According to DFT (r2SCAN), hexagonal Zr2CTe (P6_3/mmc, hexagonal) has a formation energy of -1.08 eV per atom.